Calculated properties

## orthorhombic WMoTe₄ (Pmn2₁), nanosheet, 4 layers thick
DFT (PBE) results
electronic density of states near the Fermi level (within about 0.2 eV): 0.255 states/eV per atom

## HfZr (R-3m)
DFT (PBE) results
electronic density of states near the Fermi level (within about 0.2 eV): 1.528 states/eV per atom
Fermi-surface average of v_F: 4.408 10⁵ m/s

## titanium monosilicide, (010) thin film, thickness ≈ 8 Å
DFT (LDA) results
electronic density of states near the Fermi level (within about 0.2 eV): 0.887 states/eV per atom

## MgHg2, (001) film, about 14 Å thick (on the ordered crystal's own axes), with Pb for the outermost Hg
vdW-DF-C09 results
electronic density of states near the Fermi level (within about 0.2 eV): 0.319 states/eV per atom

## NbSSe (P63mc), sheet, 1 layer
PW91 results
electronic density of states near the Fermi level (within about 0.2 eV): 0.910 states/eV per atom

## NiCu, (101) thin film, film thickness ~8 Å, {111}-oriented with respect to the parent cubic axes, Ru in place of the outermost Cu
DFT (PBE) results
electronic density of states near the Fermi level (within about 0.2 eV): 1.495 states/eV per atom

## monoclinic HfNiGeSi (P2₁/m), (010) facet, 5.5 Å thick layer
DFT (r2SCAN) results
electronic density of states near the Fermi level (within about 0.2 eV): 0.640 states/eV per atom

## metallic rhodium, (111) thin film, thickness ≈ 11 Å
WC results
electronic density of states near the Fermi level (within about 0.2 eV): 1.436 states/eV per atom